Computed values

Within DFT (PBEsol), a (11-20)-oriented surface of trigonal Cd3ZnSe4 [P3m1] (6.3 Å slab) is found to have an average distance from each atom to its closest neighbor of 2.518 Å, an extent of the slab's atomic coordinates along the surface normal of 4.671 Å and a minimum atomic pair distance r_min of 2.372 Å.

Within r2SCAN meta-GGA, a (001)-oriented surface of stishovite (silicon(IV) oxide) (6.7 Å slab) is found to have an average distance from each atom to its closest neighbor of 1.699 Å, an extent of the slab's atomic coordinates along the surface normal of 5.585 Å and a minimum atomic pair distance r_min of 1.651 Å.

A two-dimensional structure of monoclinic Hf2ZrS2Se4 [Cm] (1-layer-thick film) was studied in r2SCAN+D3(BJ), where its average distance from each atom to its closest neighbor equals 2.600 Å, its vertical distance between the top and bottom atoms equals 3.164 Å, its unit-cell edge length a equals 6.458 Å and its unit cell dimension b equals 11.19 Å.

The (001) surface of HfVN2 [Pmmn] (10.2 Å film) was studied in DFT (PBE), where its average distance from each atom to its closest neighbor equals 2.126 Å, its extent of the slab's atomic coordinates along the surface normal equals 8.864 Å and its minimum atomic pair distance r_min equals 2.105 Å.

A (0001)-oriented surface of trigonal tellurium (Te) [P3_121] (6.0 Å slab) was studied in r2SCAN meta-GGA, where its average distance from each atom to its closest neighbor equals 3.104 Å, its extent of the slab's atomic coordinates along the surface normal equals 3.259 Å and its minimum atomic pair distance r_min equals 3.104 Å.

Within DFT (PBEsol), the (11-20) surface of TiCrC2 [R-3m] (8.8 Å film) (remark: doubtful) is found to have an average distance from each atom to its closest neighbor of 1.982 Å, an extent of the slab's atomic coordinates along the surface normal of 7.486 Å and a minimum atomic pair distance r_min of 1.858 Å.

The (001) surface of MnP-type MoAs [Pnma] (12.8 Å film) was studied in DFT (PBEsol), where its average distance from each atom to its closest neighbor equals 2.521 Å, its extent of the slab's atomic coordinates along the surface normal equals 11.88 Å and its minimum atomic pair distance r_min equals 2.510 Å.

A (001)-oriented surface of NaCl-type lutetium monobismuthide (6.2 Å slab) was studied in DFT (PBE), where its average distance from each atom to its closest neighbor equals 3.099 Å, its extent of the slab's atomic coordinates along the surface normal equals 3.656 Å and its minimum atomic pair distance r_min equals 3.099 Å.

Within DFT (PBEsol), a (100)-oriented surface of tetragonal Hf4N3 [I4/mmm] (11.2 Å slab) is found to have an average distance from each atom to its closest neighbor of 2.191 Å, an extent of the slab's atomic coordinates along the surface normal of 9.175 Å and a minimum atomic pair distance r_min of 2.145 Å.

Within DFT (PBE), a (11-20)-oriented surface of trigonal MgZnO2 [P3m1] (8.2 Å slab) is found to have an average distance from each atom to its closest neighbor of 1.944 Å, an extent of the slab's atomic coordinates along the surface normal of 6.645 Å and a minimum atomic pair distance r_min of 1.887 Å.

A (111)-oriented surface of cubic MgZr3 [Pm-3m] (7.7 Å slab) was studied in DFT (PBEsol), where its average distance from each atom to its closest neighbor equals 3.033 Å, its extent of the slab's atomic coordinates along the surface normal equals 5.304 Å and its minimum atomic pair distance r_min equals 3.002 Å.

The (0001) surface of hcp Tc [P63/mmc] (13.2 Å film) was studied in DFT (PBE), where its average distance from each atom to its closest neighbor equals 2.606 Å, its extent of the slab's atomic coordinates along the surface normal equals 10.87 Å and its minimum atomic pair distance r_min equals 2.588 Å.

The (100) surface of Ag2S [Cmcm] (7.0 Å film) was studied in DFT (PBEsol), where its average distance from each atom to its closest neighbor equals 2.404 Å, its extent of the slab's atomic coordinates along the surface normal equals 6.109 Å and its minimum atomic pair distance r_min equals 2.346 Å.

A (100)-oriented surface of orthorhombic Ga2AlSb3 [Imm2] (4.3 Å slab) was studied in r2SCAN meta-GGA, where its average distance from each atom to its closest neighbor equals 2.608 Å, its extent of the slab's atomic coordinates along the surface normal equals 2.741 Å and its minimum atomic pair distance r_min equals 2.602 Å.

Within r2SCAN+D3(BJ), a sheet of BiSbTe3 [R3m] (3 layers) is found to have an average distance from each atom to its closest neighbor of 3.057 Å, a vertical distance between the top and bottom atoms of 28.28 Å and a mean interlayer distance of 10.42 Å.

A sheet of r-BN [R3m] (3 layers) was studied in rev-vdW-DF2, where its average distance from each atom to its closest neighbor equals 1.449 Å, its vertical distance between the top and bottom atoms equals 6.545 Å and its mean interlayer distance equals 3.272 Å.